Calculated properties

* cubic spinel CdIn2O4, (110) biaxial strain, ε∥ = +2%, ε⊥ = 0: DFT (PBEsol) (remark: doubtful) static dielectric constant 12
* cubic Nb3Ni (space group Pm-3n), in the Nb3Pt lattice: hybrid DFT (HSE06) magnetic moment 0.0 μB per atom
* ZrPdZn2 (space group Imm2): r2SCAN+D3(BJ) volume 16 Å³ per atom
* cubic InMgRhTi (space group F-43m), in the MgTiRhAl lattice: hybrid DFT (HSE06) theoretical band gap 1.1 eV
* tetragonal AlCu2Ti (space group P4/mmm): DFT (PBEsol) density of states within about 0.2 eV of the Fermi level 0.825 states/eV per atom, mean Fermi velocity 3.375 10⁵ m/s, Drude plasma energy (mean over directions) 4.706 eV, Drude plasma energy (in the basal plane) 3.745 eV, Drude plasma energy (along c) 6.195 eV, resistivity times mean free path, ρλ (mean over directions) 8.473 10⁻¹⁶ Ω m²
* rhombohedral AlF6Rh (space group R-3): DFT-LDA shear modulus (Hill average) 49.52 GPa, Young's modulus (Hill average) 118.0 GPa, highest zone-centre vibration of the computed cell 659.6 cm⁻¹, energy of mixing from RhF3 and AlF3 in the R-3c structure 52.86 meV/atom, Poisson's ratio (Hill average) 0.192, longitudinal speed of sound in a polycrystal 5.188 km/s
* V3TaRu2 (space group P4/mmm): PET-OMAD-S (machine-learned potential) bulk modulus 225 GPa
* TiO (space group P-62m), +3% biaxial strain in the (0001) plane: PET-OMat-S (machine-learned potential) (remark: without LO-TO splitting) highest zone-center phonon 528 cm⁻¹
* hexagonal NbS2Se2Sn (space group P-6m2): r2SCAN+D3(BJ) formation energy -0.6 eV per atom
* Pb5Ge4Si3 (space group P3m1), on the lattice of Sn5Ge4Si3: rev-vdW-DF2 density of states within about 0.4 eV of the Fermi level 0.270 states/eV per atom
* tetragonal Al2B3N5 (space group I-4m2): DFT (r2SCAN) volume 8 Å³ per atom
* orthorhombic Al3Cu2PdScZr2 (space group Amm2): hybrid DFT (HSE06) formation energy -0.6 eV per atom